First-principles data

NbWB2 (space group Pmc2_1) | r²SCAN | ε′(633 nm): -0.74 | imaginary part of the dielectric function at 633 nm: 17
NbPdAu2 (space group P4/mmm) | r²SCAN | ε_2^inter(0.5 eV): 53 | ε_2^inter(0.75 eV): 43 | ε_2^inter(1 eV): 42 | ε_2^inter(1.25 eV): 42 | ε_2^inter(1.5 eV): 33 | ε_2^inter(2 eV): 20
TlMnSn2Cl8 (space group P-1) | r2SCAN+U+rVV10 | E_f: -1.18 eV atom⁻¹
Mg(NH3)2Br2 (space group Pnma) | r2SCAN with spin–orbit coupling | spin splitting ΔE_VB: 0.00 meV | valence-band spin-splitting coefficient α: 0.00 eV Å | spin splitting Δ_CB: 0.00 meV | spin-splitting parameter α of the conduction band: 0.00 eV Å
Sc2Pt5Zn (space group Pbam) | r²SCAN | E_f: -1.13 eV atom⁻¹
Hf4IrAs (space group P4/mcc) | r²SCAN | avg. Bader vol. (Hf): 17.6 Å3 | avg. Bader vol. (Ir): 24.2 Å3 | avg. Bader vol. (As): 22.2 Å3
YRhO3 (space group Pnma) | r2SCAN shifted to the HSE06 gap | long-wavelength limit of the optical refractive index n_∞: 2.57 | optical dielectric constant: 6.60 | n at 589 nm: 2.77 | optical anisotropy Δn in the long-wavelength limit: 0.133 | birefringence at a wavelength of 589 nm: 0.186 | photon energy hν at the 1 per micron onset of direct absorption: 2.86 eV
CdInSbSe (space group R3m) | r2SCAN+rVV10 | energy spacing of the two uppermost valence bands: 0.00 eV
PbTm2S4 (space group Pnma) | r²SCAN | per-atom electron population of the occupied Pb(6s) states: 2.0 | occupied Pb 6s band center relative to the valence band maximum: -6.67 eV | per-atom electron population of the occupied Pb(6p) states: 1.4 | per-atom electron population of the occupied Tm(5d) states: 1.8 | per-atom electron population of the occupied S(3p) states: 4.8 | occupied S 3p band center relative to the valence band maximum: -1.80 eV
K2MnI2Cl2 (space group C2/m) | r2SCAN+U+rVV10 | energy above hull (E_hull): 42 meV atom⁻¹ | ρ: 3.32 g/cc | ΔH_f (incl. SOC): -1.630 eV atom⁻¹
ZrRhSb (space group F-43m) | r2SCAN shifted to the HSE06 gap | direct contribution to the absorption coefficient at 589 nm: 0.00 per μm | theoretical maximum power conversion efficiency of a 0.5 μm thick solar cell from direct absorption: 7.0 %
Sr2ZrVO6 (space group P2_1/c) | r2SCAN+U shifted to the HSE06 gap | calculated absorption onset relative to the band gap: 0.38 eV | photon energy hν at the 10 per micron onset of direct absorption: 2.80 eV | direct contribution to the absorption coefficient at 589 nm: 0.00 per μm | theoretical maximum power conversion efficiency of a 0.5 μm thick solar cell from direct absorption: 9.3 %
ScTa5C4 (space group C2/m) | r²SCAN | (ρλ)_max (worst transport axis): 30.5 ×10⁻¹⁶ Ω m²
LaRhPdSbAs (space group P4/nmm) | r²SCAN | per-atom electron population of the occupied La(5d) states: 2.1 | E_F-referenced center of mass of the occupied La 5d partial DOS: -2.58 eV | per-atom electron population of the occupied La(4f) states: 0.2 | E_F-referenced center of mass of the occupied La 4f partial DOS: -1.80 eV | per-atom electron population of the occupied Rh(4d) states: 8.5 | E_F-referenced center of mass of the occupied Rh 4d partial DOS: -2.91 eV
Ta2Nb5V (space group I4/mmm) | r²SCAN | bulk modulus B_0: 168 GPa
ZrTiW (space group Imma) | r²SCAN | unscreened intraband plasma energy: 3.52 eV | minimum principal-axis bare plasma energy ħω_p,min: 3.10 eV | lowest plasmon energy: 10.26 eV | fraction of incident sunlight absorbed by an opaque specimen: 38 % | visible light transmittance of a 10 nm film: 14 % | hyperbolic spectral bandwidth Δ(ħω): 0.00 eV
Sr4PaNp3N8 (space group R-3m) | r²SCAN | μ_Pa: 0.15 μB | μ_Np: 2.83 μB
C8H6O2N2S4 (space group P-1) | r2SCAN+rVV10 | hole effective mass along a direction 19° from [10−1]: 0.33 m0 | hole effective mass along a direction 24° from [101]: 3.0 m0 | hole effective mass m_h* at 4° from the b* axis: 5.4 m0
BaPtBi2 (space group Cmcm) | r2SCAN+rVV10 | ε_2^inter(0.5 eV): 51 | ε_2^inter(0.75 eV): 34 | ε_2^inter(1 eV): 22 | ε_2^inter(1.25 eV): 20 | ε_2^inter(1.5 eV): 17 | ε_2^inter(2 eV): 13
AgTiF5 (space group C2/c) | r²SCAN | elastic stiffness constant C46: -0.1 GPa
Ba3Ag4As4 (space group Immm) | r2SCAN+rVV10 | reflectivity at 450 nm: 45 % | reflectivity at 550 nm: 43 % | reflectivity at 633 nm: 38 % | reflectivity at 650 nm: 37 %
BaAuF6 (space group P-1) | r²SCAN | maximum integrated spin magnetization within an atomic sphere: 0.40 μB
Np4PuS10 (space group I4/m) | r²SCAN | electron effective mass: 7.00 m0
thorium(IV) chloride (space group I4_1/amd) | r2SCAN+rVV10 | band-gap shift per unit pressure: 5.0 meV/GPa | calculated slope of E_g versus the natural logarithm of volume: -0.19 eV | calculated direct-gap volume deformation potential a_V: -0.33 eV | bulk modulus: 37.1 GPa
YBiHgO4 (space group C2/m) | r2SCAN with spin–orbit coupling | spin splitting ΔE_VB: 0.00 meV | valence-band spin-splitting coefficient α: 0.00 eV Å | spin splitting Δ_CB: 0.00 meV | spin-splitting parameter α of the conduction band: 0.00 eV Å
Cs2Zr(PO4)2 (space group P-3m1) | HSE06 | calculated bandgap: 5.99 eV
Au3Sb2F18 (space group P21/c) | r2SCAN+rVV10 | electron effective mass m_e* along the b direction: 10 m0 | electron effective mass along c: 12 m0
Sr2Cu2S3 (space group C2/m) | r²SCAN | EFG tensor eigenvalue V_zz for Sr: -2.59 ×10²¹ V/m² | Sr-site field-gradient asymmetry parameter: 0.26 | Sr NQCC (absolute value): 19.1 MHz | highest zero-field quadrupole resonance frequency of the Sr nuclei: 3.17 MHz | EFG tensor eigenvalue V_zz for Cu: 10.3 ×10²¹ V/m² | Cu-site field-gradient asymmetry parameter: 0.20
C33H34BLiN2O6 (space group P1) | r2SCAN+rVV10 | per-atom electron population of the occupied B(2p) states: 1.3 | occupied B 2p band center relative to the valence band maximum: -5.11 eV | per-atom electron population of the occupied C(2p) states: 2.8 | occupied C 2p band center relative to the valence band maximum: -4.50 eV | per-atom electron population of the occupied O(2p) states: 4.7 | occupied O 2p band center relative to the valence band maximum: -3.29 eV
Ba8ZnGe2 (space group C2/m) | r²SCAN | net magnetic moment μ: 0.00 μB per atom
TlBa5I5 (space group C2/m) | r2SCAN+rVV10 | density of states at the Fermi level with spin-orbit coupling: 0.26 per eV per atom
SrPdZnGa (space group R3m) | r²SCAN | CIELAB lightness L*: 81 | CIELAB red-green coordinate a*: 6 | b* value: 7 | chroma in the CIE L*a*b* colour space: 9